Relaxed structures from a DFT study of an O vacancy near the interface of SiO2 on the polar faces of 4H-SiC (model 3)

They can include metastable forms and reference structures, such as a clean host or a free molecule. Learned potentials proposed many of the starting structures, and made any amorphous part.

A periodic cell (C91H8O61Si119, charge +2), relaxed in r2SCAN:
279
Lattice="11.0972 0 0 -0.4268 11.089 0 -0.2774 0.1456 26.3739" pbc="T T T"
C 4.131 4.502 0.594
C 3.278 7.491 0.589
C 0.044 0.059 0.741
C 8.037 0.792 0.665
C 5.037 1.532 0.695
C 1.967 2.189 0.748
C 10.138 3.018 0.724
C 7.146 3.772 0.667
C 1.163 5.226 0.742
C 5.511 9.65 0.673
C 9.306 5.974 0.788
C 6.319 6.715 0.755
C 0.341 8.178 0.788
C 8.514 8.986 0.815
C 2.42 10.416 0.835
Si 3.725 2.759 1.222
Si 9.778 1.268 1.259
Si 6.747 2.034 1.296
Si 0.735 3.503 1.326
Si 8.858 4.248 1.309
Si 5.858 4.986 1.289
Si 2.876 5.745 1.255
Si 8.036 7.209 1.334
Si 5.017 7.946 1.291
Si 4.196 10.89 1.272
Si -0.096 6.462 1.358
Si 2.037 8.663 1.367
Si 10.236 9.452 1.393
Si 7.179 10.189 1.358
Si 1.632 0.549 1.61
C 9.741 1.281 3.197
C 6.74 2.027 3.197
C 3.737 2.766 3.164
C 0.761 3.503 3.229
C 8.867 4.241 3.214
C 5.872 4.984 3.192
C 2.899 5.733 3.179
C 8.028 7.22 3.229
C 5.022 7.945 3.199
C 7.177 10.167 3.24
C 4.181 10.893 3.199
C -0.084 6.463 3.251
C 2.053 8.67 3.263
C 10.189 9.429 3.281
C 1.628 0.548 3.407
Si 6.314 0.304 3.838
Si 8.453 2.513 3.825
Si 5.451 3.26 3.81
Si 2.474 4.005 3.819
Si 10.578 4.74 3.85
Si 7.589 5.479 3.827
Si 4.598 6.219 3.823
Si 6.736 8.436 3.839
Si 3.359 1.053 3.875
Si 0.325 1.796 3.894
Si 1.626 6.947 3.863
Si 9.738 7.699 3.868
Si 3.758 9.173 3.853
Si 0.781 9.89 3.933
Si 8.892 10.657 3.86
C 6.32 0.3 5.747
C 8.455 2.515 5.74
C 5.463 3.26 5.728
C 2.483 4.003 5.738
C 7.595 5.478 5.74
C 4.608 6.22 5.736
C 6.741 8.432 5.748
C 3.351 1.05 5.776
C 0.34 1.79 5.786
C 10.589 4.742 5.758
C 1.632 6.952 5.77
C 9.736 7.697 5.772
C 3.762 9.176 5.763
C 0.781 9.903 5.817
C 8.887 10.651 5.764
Si 6.745 2.026 6.345
Si 8.881 4.246 6.348
Si 5.886 4.987 6.345
Si 1.633 0.555 6.391
Si 9.733 1.286 6.371
Si 3.763 2.779 6.367
Si 0.778 3.516 6.372
Si 2.91 5.722 6.371
Si -0.076 6.467 6.378
Si 8.025 7.203 6.362
Si 5.037 7.938 6.369
Si 2.063 8.673 6.401
Si 10.163 9.418 6.397
Si 7.176 10.154 6.361
Si 4.192 10.898 6.378
C 1.635 0.556 8.3
C 9.743 1.281 8.266
C 6.748 2.023 8.254
C 3.762 2.778 8.274
C 0.787 3.516 8.277
C 8.891 4.249 8.253
C 5.888 4.988 8.255
C 2.913 5.724 8.281
C -0.067 6.477 8.284
C 8.032 7.204 8.27
C 5.038 7.934 8.279
C 2.063 8.678 8.303
C 10.169 9.421 8.301
C 7.181 10.146 8.267
C 4.189 10.895 8.278
Si 7.175 3.759 8.838
Si -0.074 0.055 8.908
Si 8.038 0.783 8.859
Si 5.032 1.536 8.873
Si 2.063 2.284 8.91
Si 10.175 3.006 8.858
Si 4.185 4.496 8.901
Si 1.207 5.242 8.903
Si 9.324 5.981 8.872
Si 6.327 6.708 8.882
Si 3.331 7.443 8.921
Si 0.357 8.201 8.932
Si 8.468 8.922 8.907
Si 5.471 9.661 8.886
Si 2.485 10.403 8.918
C 7.184 3.757 10.739
C 8.046 0.774 10.762
C 5.028 1.537 10.785
C 2.065 2.292 10.833
C 10.178 2.996 10.759
C 4.188 4.497 10.84
C 1.202 5.246 10.809
C 9.341 5.985 10.783
C 6.338 6.703 10.8
C 3.325 7.438 10.842
C 8.482 8.916 10.832
C 5.474 9.656 10.785
C 2.486 10.41 10.829
C -0.493 11.144 10.835
C 0.365 8.217 10.861
Si 6.754 2.015 11.272
Si 8.912 4.249 11.28
Si 9.748 1.277 11.375
Si 0.769 3.527 11.409
Si 5.913 4.979 11.364
Si -0.052 6.492 11.445
Si 8.053 7.184 11.416
Si 5.038 7.932 11.405
Si 7.182 10.136 11.396
Si 4.199 10.888 11.407
Si 1.641 0.564 11.451
Si 3.769 2.774 11.455
Si 2.887 5.718 11.481
Si 2.077 8.697 11.5
Si 10.179 9.434 11.502
C 6.773 2.009 13.15
C 8.923 4.236 13.17
C 1.645 0.587 13.338
C 0.729 3.55 13.287
C 5.839 5.035 13.309
C 5.039 7.923 13.28
C 7.176 10.117 13.286
C 4.225 10.904 13.299
C 9.733 1.269 13.385
C 2.853 5.7 13.436
C -0.052 6.515 13.35
C 8.06 7.157 13.354
Si 8.463 2.526 13.535
C 3.785 2.773 13.452
C 2.105 8.72 13.452
C 10.18 9.466 13.461
Si 6.355 0.307 13.821
Si 5.56 3.226 13.809
Si 7.651 5.397 13.793
Si 10.563 4.809 13.883
Si 4.546 6.254 13.936
Si 6.746 8.371 13.877
Si 3.373 1.005 13.956
Si 0.354 1.835 13.981
Si 2.395 3.952 14.049
Si 9.759 7.711 14.02
Si 3.87 9.193 14.001
Si 8.818 10.635 14.024
Si 1.634 7.001 14.065
Si 0.825 9.98 14.053
C 6.523 4.404 14.847
O 6.504 0.607 15.413
O 10.127 5.013 15.457
H 9.726 7.692 15.498
O 6.716 8.241 15.497
O 3.394 0.816 15.574
O 4.595 6.194 15.558
O 4.269 9.205 15.621
O 2.019 3.625 15.651
H 6.031 4.87 15.678
O 1.647 7.096 15.709
O 0.982 10.173 15.69
O 8.515 10.722 15.65
Si 0.837 2.534 16.19
Si 5.582 8.793 16.536
Si 7.17 11.157 16.493
Si 2.314 0.127 16.583
Si 10.431 4.815 17.049
O 1.405 1.355 17.129
O 10.77 3.227 17.099
Si 4.621 6.184 17.184
Si 1.735 6.683 17.286
O 6.367 9.991 17.287
O 7.967 1.273 17.469
O 0.655 5.548 17.545
O 5.221 7.632 17.592
O 3.128 5.994 17.674
O 5.451 4.937 17.765
O 2.605 10.561 17.839
O 9.294 5.483 17.978
O 1.558 7.857 18.363
O 6.982 3.236 18.947
Si 7.602 1.746 18.967
Si 5.645 4.119 19.172
O 4.399 3.148 19.531
Si 9.534 6.201 19.454
O 10.379 7.601 19.493
Si 2.491 10.523 19.461
O 6.544 0.72 19.653
O 8.978 1.734 19.812
Si 0.776 8.207 19.755
O 3.763 9.604 19.891
O 1.07 9.814 19.867
O 8.058 6.566 19.965
O 2.984 0.94 20.066
O 10.335 5.072 20.314
O 5.838 5.207 20.346
O 5.813 7.854 20.527
Si 3.797 2.194 20.718
Si 6.679 6.516 20.802
Si 4.718 8.942 21.03
O 1.29 7.6 21.174
Si 6.254 0.621 21.265
Si 9.023 1.718 21.429
O 4.999 1.571 21.606
O 2.901 3.088 21.709
O 5.536 10.18 21.7
Si 10.328 4.493 21.831
O 9.382 3.192 21.947
O 10.095 0.656 21.99
O 7.567 1.238 21.98
O 3.739 8.177 22.048
O 2.777 5.725 22.095
Si 2.416 7.291 22.307
O 0.68 4.169 22.439
O 7.059 6.348 22.369
Si 2.285 4.273 22.613
O 9.634 5.638 22.712
O 8.745 9.63 23.257
Si 8.242 5.995 23.411
Si 9.497 11.057 23.438
O 1.981 7.609 23.874
O -0.127 11.037 24.104
O 2.722 4.185 24.189
O 8.626 7.268 24.309
Si 8.049 8.742 24.418
O 9.022 0.832 24.456
O 7.826 4.871 24.469
O 6.441 8.627 24.514
O 5.305 4.181 24.596
O 7.114 2.422 24.663
O 4.061 6.421 24.749
O 3.946 9.124 24.687
O 5.949 11.108 24.663
Si 3.152 7.744 25.046
Si 3.923 4.835 25.09
Si 7.586 0.991 25.181
Si 6.776 3.885 25.18
Si 5.375 9.68 25.185
Si 0.829 0.4 25.552
O 1.374 1.973 25.703
O 8.544 9.433 25.789
O 1.749 10.551 25.786
H 4.768 1.659 25.97
H 9.897 3.189 25.999
H 0.833 5.366 26.016
H 6.059 6.863 26.033
H 9.063 6.136 26.071
H 0.066 8.335 26.064

A periodic cell (C91H8O61Si119, charge +2), relaxed in r2SCAN:
279
Lattice="11.0972 0 0 -0.4268 11.089 0 -0.2774 0.1456 26.3739" pbc="T T T"
C 4.136 4.509 0.597
C 3.284 7.499 0.586
C 0.049 0.069 0.741
C 8.042 0.801 0.662
C 5.042 1.541 0.693
C 1.97 2.2 0.745
C 10.141 3.029 0.722
C 7.15 3.779 0.667
C 1.166 5.238 0.739
C 5.516 9.658 0.666
C 9.309 5.985 0.785
C 6.323 6.724 0.753
C 0.345 8.191 0.786
C 8.52 8.995 0.816
C 2.427 10.427 0.837
Si 3.728 2.767 1.226
Si 9.783 1.279 1.262
Si 6.751 2.042 1.299
Si 0.738 3.514 1.326
Si 8.862 4.26 1.31
Si 5.863 4.996 1.292
Si 2.878 5.754 1.256
Si 8.04 7.22 1.338
Si 5.023 7.956 1.293
Si 4.201 10.901 1.273
Si -0.093 6.475 1.358
Si 2.041 8.675 1.368
Si 10.24 9.463 1.397
Si 7.183 10.198 1.357
Si 1.636 0.561 1.613
C 9.743 1.296 3.195
C 6.742 2.041 3.194
C 3.737 2.78 3.162
C 0.761 3.519 3.226
C 8.869 4.257 3.211
C 5.873 4.999 3.189
C 2.899 5.749 3.174
C -0.084 6.48 3.247
C 8.029 7.236 3.228
C 5.023 7.961 3.195
C 7.178 10.182 3.235
C 4.183 10.908 3.195
C 2.054 8.686 3.259
C 10.19 9.446 3.28
C 1.628 0.564 3.407
Si 6.315 0.319 3.839
Si 8.454 2.53 3.826
Si 5.452 3.276 3.809
Si 2.474 4.021 3.818
Si 10.579 4.757 3.849
Si 7.591 5.495 3.827
Si 4.599 6.236 3.822
Si 6.737 8.453 3.84
Si 3.359 1.068 3.876
Si 0.325 1.813 3.896
Si 1.625 6.964 3.861
Si 9.74 7.717 3.87
Si 3.758 9.19 3.852
Si 0.781 9.907 3.936
Si 8.892 10.673 3.862
C 6.317 0.319 5.744
C 8.454 2.536 5.735
C 5.461 3.28 5.72
C 2.481 4.025 5.733
C 7.595 5.5 5.732
C 4.605 6.242 5.729
C 6.738 8.454 5.744
C 3.347 1.069 5.773
C 0.338 1.811 5.786
C 10.589 4.765 5.753
C 1.629 6.976 5.763
C 9.736 7.72 5.769
C 3.757 9.198 5.757
C 0.777 9.926 5.818
C 8.884 10.672 5.765
Si 6.742 2.046 6.344
Si 8.88 4.269 6.346
Si 5.884 5.01 6.34
Si 1.63 0.577 6.395
Si 9.729 1.31 6.373
Si 3.761 2.799 6.36
Si 0.775 3.54 6.372
Si 2.906 5.748 6.366
Si -0.078 6.491 6.379
Si 8.024 7.227 6.359
Si 5.031 7.962 6.366
Si 2.059 8.695 6.401
Si 10.159 9.441 6.402
Si 7.173 10.175 6.366
Si 4.189 10.918 6.378
C 6.743 2.046 8.242
C 8.889 4.277 8.242
C 5.884 5.016 8.238
C 1.627 0.581 8.308
C 9.736 1.31 8.265
C 3.757 2.801 8.255
C 0.781 3.543 8.276
C 2.903 5.757 8.271
C -0.071 6.507 8.284
C 8.031 7.234 8.254
C 5.028 7.965 8.268
C 2.055 8.706 8.303
C 10.163 9.451 8.307
C 7.176 10.172 8.27
C 4.182 10.919 8.276
Si 7.172 3.783 8.832
Si -0.089 0.088 8.917
Si 8.03 0.813 8.864
Si 5.028 1.563 8.87
Si 2.064 2.314 8.901
Si 10.164 3.036 8.859
Si 4.176 4.522 8.878
Si 1.201 5.271 8.897
Si 9.314 6.011 8.871
Si 6.326 6.744 8.866
Si 3.326 7.474 8.921
Si 0.351 8.232 8.937
Si 8.461 8.946 8.917
Si 5.465 9.687 8.89
Si 2.48 10.427 8.918
C 7.176 3.787 10.706
C 8.029 0.805 10.765
C 5.022 1.562 10.768
C 2.068 2.326 10.831
C 10.167 3.031 10.762
C 4.167 4.527 10.781
C 1.197 5.281 10.818
C 9.332 6.019 10.764
C 6.333 6.754 10.756
C 3.315 7.477 10.85
C 8.474 8.942 10.844
C 5.465 9.687 10.79
C 2.479 10.43 10.844
C -0.09 0.103 10.853
C 0.356 8.256 10.87
Si 6.744 2.06 11.3
Si 8.886 4.287 11.301
Si 5.894 5.026 11.306
Si 1.637 0.593 11.405
Si 9.697 1.332 11.402
Si 3.797 2.815 11.446
Si 0.76 3.557 11.369
Si -0.074 6.528 11.434
Si 8.039 7.197 11.434
Si 5.043 7.958 11.405
Si 7.176 10.169 11.405
Si 4.199 10.923 11.412
Si 2.9 5.747 11.46
Si 2.06 8.721 11.527
Si 10.163 9.473 11.515
C 6.748 2.036 13.12
C 8.913 4.294 13.13
C 5.876 5.034 13.131
C 1.643 0.632 13.34
C 0.728 3.575 13.338
C -0.052 6.546 13.336
C 5.043 7.929 13.291
C 7.164 10.155 13.288
C 4.208 10.919 13.312
C 3.831 2.822 13.426
C 2.89 5.729 13.424
C 8.046 7.157 13.371
C 9.652 1.358 13.486
C 2.078 8.746 13.543
C 10.168 9.514 13.485
Si 0.296 1.833 13.613
Si 6.347 0.372 13.804
Si 10.502 4.854 13.831
Si 3.408 1.082 13.932
Si 8.293 2.72 13.901
Si 5.68 3.352 13.894
Si 7.552 5.327 13.884
Si 4.658 6.186 13.875
Si 6.758 8.394 13.866
Si 2.465 3.978 13.965
Si 9.732 7.734 14.013
Si 3.871 9.196 14.018
Si 8.792 10.68 14.047
Si 1.628 6.981 14.068
Si 0.79 10.044 14.106
C 7.188 3.798 15.131
O 6.464 0.586 15.421
O 10.186 5.132 15.445
O 4.848 5.954 15.494
H 9.746 7.725 15.493
O 6.724 8.277 15.492
O 3.413 0.944 15.563
O 2.167 3.71 15.599
O 4.236 9.158 15.652
O 0.895 10.463 15.737
O 8.479 10.711 15.678
O 1.568 6.871 15.755
H 7.157 3.79 16.217
Si 5.577 8.761 16.529
Si 7.12 11.134 16.495
Si 2.33 0.353 16.598
Si 1.221 3.187 16.781
O 10.674 3.104 16.853
Si 10.371 4.715 16.96
Si 4.795 6.038 17.098
O 1.653 1.729 17.259
Si 1.825 6.36 17.261
O 6.318 9.971 17.312
O 0.938 4.88 17.45
O 7.918 1.244 17.491
O 5.255 7.53 17.531
O 3.272 5.804 17.565
O 5.577 4.84 17.821
O 2.575 10.664 17.813
O 9.515 5.571 17.972
O 1.402 7.35 18.431
Si 7.604 1.664 19.003
O 7.018 3.17 19.089
Si 5.661 4.038 19.237
Si 2.528 10.458 19.422
O 4.396 3.057 19.542
Si 9.546 6.177 19.521
O 10.298 7.613 19.626
O 6.54 0.643 19.68
O 1.146 9.628 19.719
O 9.002 1.63 19.816
Si 0.763 8.051 19.779
O 3.811 9.535 19.803
O 8.016 6.393 19.918
O 2.982 0.836 20.13
O 10.376 5.03 20.321
O 5.782 5.131 20.42
O 5.828 7.79 20.493
Si 3.802 2.111 20.754
Si 6.658 6.439 20.807
Si 4.731 8.881 20.988
O 1.27 7.518 21.215
Si 6.264 0.554 21.291
Si 9.038 1.659 21.433
O 5.014 1.512 21.638
O 2.9 3.025 21.721
O 5.524 10.11 21.695
Si 10.339 4.441 21.849
O 9.382 3.15 21.917
O 10.131 0.629 22.003
O 7.585 1.171 21.989
O 3.728 8.127 21.989
O 2.791 5.667 22.099
Si 2.43 7.233 22.324
O 7.081 6.337 22.362
O 0.689 4.116 22.452
Si 2.298 4.219 22.634
O 9.636 5.597 22.702
O 8.751 9.625 23.258
Si 8.255 5.984 23.415
Si 9.513 11.041 23.457
O 2 7.586 23.874
O -0.111 11.021 24.115
O 2.736 4.153 24.203
O 8.653 7.266 24.286
Si 8.059 8.734 24.421
O 9.035 0.834 24.454
O 7.829 4.872 24.474
O 6.453 8.614 24.516
O 5.312 4.172 24.594
O 5.969 11.098 24.648
O 7.128 2.422 24.654
O 4.066 6.409 24.741
O 3.964 9.11 24.667
Si 3.934 4.826 25.102
Si 3.169 7.738 25.055
Si 7.596 0.991 25.182
Si 6.781 3.879 25.187
Si 5.387 9.676 25.183
Si 0.839 0.404 25.561
O 1.376 1.98 25.699
O 8.554 9.429 25.786
O 1.762 10.56 25.785
H 4.771 1.669 25.967
H 9.899 3.199 25.997
H 0.834 5.379 26.013
H 6.065 6.871 26.032
H 9.065 6.147 26.07
H 0.069 8.35 26.062

A periodic cell (C91H8O61Si119, charge +1, net moment 1 μB), relaxed in r2SCAN:
279
Lattice="11.0972 0 0 -0.4268 11.089 0 -0.2774 0.1456 26.3739" pbc="T T T"
C 4.13 4.513 0.596
C 3.28 7.503 0.578
C 0.043 0.066 0.74
C 8.037 0.802 0.662
C 5.037 1.543 0.69
C 1.969 2.19 0.734
C 10.138 3.025 0.72
C 7.143 3.78 0.665
C 1.164 5.233 0.735
C 5.513 9.661 0.667
C 9.305 5.982 0.781
C 6.318 6.725 0.75
C 0.34 8.189 0.78
C 8.515 8.995 0.809
C 2.424 10.434 0.826
Si 3.727 2.774 1.229
Si 9.771 1.279 1.268
Si 6.746 2.046 1.3
Si 0.727 3.516 1.333
Si 8.853 4.259 1.311
Si 5.857 4.998 1.294
Si 2.874 5.757 1.258
Si 8.033 7.219 1.336
Si 5.018 7.958 1.291
Si 4.201 10.903 1.277
Si -0.1 6.471 1.359
Si 2.033 8.671 1.367
Si 10.23 9.459 1.4
Si 7.178 10.2 1.36
Si 1.618 0.557 1.62
C 9.739 1.291 3.194
C 6.737 2.038 3.192
C 3.732 2.777 3.158
C 0.759 3.512 3.222
C 8.865 4.252 3.208
C 5.869 4.996 3.187
C 2.895 5.748 3.171
C -0.087 6.475 3.243
C 8.026 7.232 3.223
C 5.019 7.958 3.19
C 7.175 10.179 3.233
C 4.179 10.906 3.193
C 2.05 8.686 3.253
C 10.186 9.442 3.277
C 1.623 0.559 3.407
Si 6.311 0.315 3.845
Si 8.447 2.526 3.834
Si 5.448 3.273 3.816
Si 2.47 4.019 3.826
Si 7.585 5.492 3.833
Si 4.595 6.233 3.826
Si 6.732 8.449 3.845
Si 3.355 1.065 3.883
Si 0.317 1.81 3.906
Si 10.573 4.754 3.856
Si 1.621 6.961 3.867
Si 9.734 7.713 3.875
Si 3.755 9.187 3.857
Si 0.775 9.902 3.945
Si 8.886 10.669 3.87
C 6.314 0.311 5.74
C 8.45 2.528 5.733
C 5.456 3.272 5.718
C 2.476 4.017 5.731
C 10.587 4.756 5.75
C 7.592 5.492 5.73
C 4.601 6.234 5.724
C 6.735 8.446 5.74
C 3.342 1.062 5.771
C 0.334 1.804 5.786
C 1.626 6.969 5.759
C 9.733 7.713 5.766
C 3.754 9.191 5.753
C 0.774 9.918 5.817
C 8.882 10.665 5.763
Si 5.881 5 6.35
Si 1.626 0.57 6.412
Si 9.727 1.301 6.389
Si 6.739 2.037 6.355
Si 3.756 2.789 6.373
Si 0.773 3.531 6.389
Si 8.878 4.259 6.358
Si 2.904 5.738 6.375
Si -0.08 6.483 6.388
Si 8.022 7.218 6.368
Si 5.029 7.954 6.372
Si 2.058 8.687 6.412
Si 10.157 9.434 6.416
Si 7.17 10.167 6.376
Si 4.186 10.91 6.387
C 6.739 2.035 8.239
C 8.887 4.266 8.239
C 5.878 5.004 8.236
C 1.62 0.573 8.307
C 9.733 1.299 8.265
C 3.75 2.79 8.256
C 0.777 3.531 8.278
C 2.9 5.743 8.264
C -0.074 6.495 8.277
C 8.028 7.223 8.25
C 5.027 7.953 8.261
C 2.053 8.695 8.299
C 10.159 9.443 8.306
C 7.173 10.163 8.266
C 4.178 10.91 8.271
Si 7.171 3.77 8.842
Si -0.092 0.08 8.948
Si 8.032 0.802 8.885
Si 5.022 1.552 8.884
Si 2.058 2.3 8.932
Si 10.163 3.02 8.887
Si 4.17 4.505 8.895
Si 1.199 5.258 8.916
Si 9.315 5.998 8.882
Si 6.325 6.73 8.874
Si 3.325 7.456 8.927
Si 0.348 8.218 8.947
Si 8.459 8.934 8.928
Si 5.462 9.676 8.896
Si 2.475 10.42 8.933
C 7.174 3.774 10.702
C 8.034 0.796 10.766
C 5.013 1.553 10.768
C 2.061 2.31 10.841
C 10.163 3.014 10.767
C 4.16 4.508 10.788
C 1.193 5.265 10.809
C 9.331 6.005 10.763
C 6.333 6.735 10.751
C 3.317 7.453 10.834
C 8.469 8.926 10.838
C 5.462 9.673 10.781
C 2.47 10.428 10.829
C -0.098 0.093 10.863
C 0.353 8.24 10.858
Si 6.739 2.046 11.306
Si 8.888 4.271 11.316
Si 5.887 5.008 11.318
Si 0.751 3.541 11.426
Si 8.037 7.182 11.445
Si 5.039 7.942 11.404
Si 7.174 10.162 11.408
Si 4.187 10.912 11.413
Si 1.618 0.589 11.473
Si 9.7 1.328 11.487
Si 3.777 2.799 11.487
Si 2.887 5.725 11.485
Si -0.071 6.511 11.45
Si 2.067 8.713 11.504
Si 10.16 9.462 11.522
C 6.739 2.023 13.115
C 8.915 4.28 13.132
C 5.873 5.011 13.131
C 0.723 3.566 13.291
C -0.049 6.532 13.344
C 5.049 7.906 13.275
C 7.166 10.139 13.281
C 4.213 10.902 13.296
C 1.632 0.608 13.353
C 2.885 5.703 13.442
C 8.044 7.136 13.37
C 2.1 8.726 13.44
C 9.655 1.345 13.461
C 3.812 2.8 13.466
C 10.165 9.487 13.47
Si 6.345 0.357 13.795
Si 8.296 2.694 13.896
Si 5.665 3.33 13.91
Si 10.524 4.821 13.855
Si 7.551 5.297 13.894
Si 4.651 6.166 13.878
Si 6.759 8.379 13.861
Si 3.381 1.038 13.95
Si 0.304 1.857 13.995
Si 2.405 3.948 14.045
Si 1.647 7.001 14.048
Si 9.734 7.713 14.015
Si 3.871 9.179 13.985
Si 8.799 10.685 14.037
Si 0.818 9.992 14.052
C 7.179 3.773 15.128
O 6.472 0.574 15.409
O 10.195 5.014 15.459
O 4.882 5.961 15.485
H 9.733 7.696 15.495
O 6.72 8.278 15.485
O 3.414 0.824 15.571
O 4.233 9.146 15.618
O 2.029 3.629 15.656
O 1.671 7.103 15.697
O 1.001 10.169 15.694
O 8.482 10.685 15.672
Si 0.854 2.536 16.186
H 7.18 3.774 16.213
Si 5.562 8.756 16.516
Si 7.124 11.115 16.484
Si 2.335 0.134 16.567
Si 10.479 4.813 17.035
O 1.426 1.353 17.13
O -0.283 3.232 17.138
Si 4.737 6.055 17.087
Si 1.823 6.631 17.245
O 6.305 9.966 17.302
O 7.927 1.221 17.483
O 3.208 5.869 17.49
O 5.238 7.539 17.526
O 0.684 5.571 17.567
O 5.532 4.865 17.813
O 2.646 10.574 17.828
O 9.331 5.461 17.98
O 1.737 7.767 18.392
Si 7.61 1.679 18.979
O 7.029 3.183 19.041
Si 5.701 4.088 19.221
Si 9.592 6.202 19.425
O 10.466 7.585 19.432
Si 2.538 10.512 19.439
O 4.444 3.139 19.608
O 6.547 0.671 19.689
Si 0.868 8.161 19.713
O 9.001 1.637 19.807
O 1.13 9.771 19.834
O 3.812 9.602 19.893
O 8.128 6.595 19.966
O 3.02 0.915 20.089
O 10.375 5.095 20.335
O 5.917 5.192 20.382
O 5.859 7.851 20.497
Si 3.83 2.159 20.759
Si 6.74 6.526 20.781
Si 4.758 8.921 21.019
O 1.328 7.575 21.166
Si 6.276 0.582 21.297
Si 9.043 1.69 21.414
O 5.021 1.527 21.661
O 5.565 10.14 21.739
O 2.923 3.038 21.763
Si 10.343 4.476 21.826
O 9.389 3.178 21.902
O 10.135 0.66 22.005
O 7.6 1.202 22
O 3.787 8.129 22.032
O 2.799 5.688 22.101
Si 2.453 7.261 22.289
O 0.69 4.133 22.442
O 7.11 6.397 22.36
Si 2.293 4.243 22.624
O 9.655 5.586 22.76
O 8.745 9.64 23.255
Si 8.263 6.008 23.413
Si 9.508 11.058 23.44
O 2.012 7.596 23.857
O -0.117 11.019 24.113
O 2.705 4.188 24.212
O 8.667 7.282 24.307
Si 8.062 8.744 24.417
O 9.046 0.835 24.471
O 7.782 4.92 24.483
O 6.455 8.627 24.525
O 5.285 4.139 24.603
O 7.154 2.441 24.657
O 3.961 9.125 24.678
O 5.966 11.116 24.659
O 4.086 6.415 24.753
Si 3.173 7.74 25.032
Si 3.921 4.83 25.094
Si 7.602 1.002 25.178
Si 6.769 3.891 25.18
Si 5.388 9.687 25.18
Si 0.819 0.402 25.556
O 1.383 1.975 25.707
O 8.553 9.441 25.788
O 1.767 10.587 25.79
H 4.767 1.671 25.964
H 9.894 3.195 25.995
H 0.833 5.371 26.009
H 6.061 6.869 26.029
H 9.059 6.146 26.066
H 0.059 8.345 26.056
